When BaBrNSr [R3m] is calculated with PET-OMAD-S (machine-learned potential), the C$_{44}$ is 22.04 GPa, the Hill-averaged Poisson ratio is 0.268, the speed of sound (longitudinal, polycrystalline) is 3.759 km s⁻¹, the shear sound speed (polycrystalline) is 2.118 km s⁻¹ and the θ$_{D}$^el is 237.6 K.
We ran GGA-PBEsol on the Ti-V-Mo-Cu compound TiVMoCu [F$\bar{4}$3m] and found that its C$_{44}$ is 71.80 GPa, its directionally averaged bare plasma frequency is 4.236 eV, its bulk resistivity × MFP, directional mean is 7.922 10⁻¹⁶ Ω m², its Hill-averaged Poisson ratio is 0.364, its speed of sound (longitudinal, polycrystalline) is 5.845 km s⁻¹ and its shear sound speed (polycrystalline) is 2.700 km s⁻¹.
We ran MACE-MPA-0 (machine-learned potential) on Ga4SbPBi2 [I-4] and found that its C$_{44}$ is 32.41 GPa, its Hill-averaged Poisson ratio is 0.301, its speed of sound (longitudinal, polycrystalline) is 3.630 km s⁻¹, its shear sound speed (polycrystalline) is 1.937 km s⁻¹ and its θ$_{D}$^el is 211.0 K.
When the Ag-Mg-Sn compound AgMgSn [I4mm] is calculated with HSE (remark: doubtful: it relaxed to a cell whose proportions differ from the given one's by over 8%), the C$_{44}$ is -3.94 GPa.
We ran PET-MAD-S 1.6+D3(BJ) (machine-learned potential) on FrInSe$_{2}$ (francium indium selenide) [R$\bar{3}$m] and found that its C$_{44}$ is 20.64 GPa, its Hill-averaged Poisson ratio is 0.285, its speed of sound (longitudinal, polycrystalline) is 3.201 km s⁻¹, its shear sound speed (polycrystalline) is 1.757 km s⁻¹ and its θ$_{D}$^el is 186.3 K.
When ZrTi$_{2}$InB (zirconium titanium indium boride) [P4/mmm] is calculated with PET-OMat-S (machine-learned potential), the C$_{44}$ is 65.02 GPa, the Hill-averaged Poisson ratio is 0.218, the speed of sound (longitudinal, polycrystalline) is 6.198 km s⁻¹, the shear sound speed (polycrystalline) is 3.720 km s⁻¹ and the θ$_{D}$^el is 470.4 K.
We ran PET-MAD-S 1.6 (machine-learned potential) on the Sc-Zr-Zn-Cd compound ScZrZnCd [I4/mmm] and found that its C$_{44}$ is 56.59 GPa, its Hill-averaged Poisson ratio is 0.350, its speed of sound (longitudinal, polycrystalline) is 4.286 km s⁻¹, its shear sound speed (polycrystalline) is 2.056 km s⁻¹ and its θ$_{D}$^el is 252.7 K.
When the Co-Cu-Al compound Co$_{2}$CuAl [I4/mmm] is calculated with EAM (force field), the C$_{44}$ is 56.29 GPa, the Hill-averaged Poisson ratio is 0.337, the speed of sound (longitudinal, polycrystalline) is 4.484 km s⁻¹, the shear sound speed (polycrystalline) is 2.225 km s⁻¹ and the θ$_{D}$^el is 320.0 K.
We ran PET-OMat-S (machine-learned potential) on the Zr-Ni-Cu compound ZrNi$_{2}$Cu$_{3}$ [P6/mmm] and found that its C$_{44}$ is 56.37 GPa, its Hill-averaged Poisson ratio is 0.316, its speed of sound (longitudinal, polycrystalline) is 5.305 km s⁻¹, its shear sound speed (polycrystalline) is 2.751 km s⁻¹ and its θ$_{D}$^el is 385.8 K.
When Cd$_{2}$SiTe$_{4}$ [I$\bar{4}$2m] is calculated with PET-MAD-S 1.6+D3(BJ) (machine-learned potential), the C$_{44}$ is 19.56 GPa, the Hill-averaged Poisson ratio is 0.316, the speed of sound (longitudinal, polycrystalline) is 2.822 km s⁻¹, the shear sound speed (polycrystalline) is 1.464 km s⁻¹ and the θ$_{D}$^el is 150.8 K.
When Al$_{2}$BeN$_{4}$Si [I$\bar{4}$2m] is calculated with PET-OMAD-S (machine-learned potential), the C$_{44}$ is 185.5 GPa, the Hill-averaged Poisson ratio is 0.229, the speed of sound (longitudinal, polycrystalline) is 10.90 km s⁻¹, the shear sound speed (polycrystalline) is 6.464 km s⁻¹ and the θ$_{D}$^el is 1009 K.
We ran PET-OMat-S (machine-learned potential) on ordered HgS$_{0.75}$Se$_{0.125}$Te$_{0.125}$ [R3m] and found that its C$_{44}$ is 13.48 GPa, its Hill-averaged Poisson ratio is 0.350, its speed of sound (longitudinal, polycrystalline) is 2.982 km s⁻¹, its shear sound speed (polycrystalline) is 1.433 km s⁻¹ and its θ$_{D}$^el is 156.9 K.